Simulation summary

formula  space group  case  method  result
InTlCs₂Te₂  Pm, #6  (1,1) superlattice  r²SCAN  mean distance from Tl to its 3 nearest neighbours 3.199 Å; mean distance from In to its 3 nearest neighbours 3.116 Å
Sr2KTl3O4  Cm  -  rVV10  mean distance from Tl to its 3 nearest neighbours 2.575 Å; mean distance from K to its 3 nearest neighbours 2.723 Å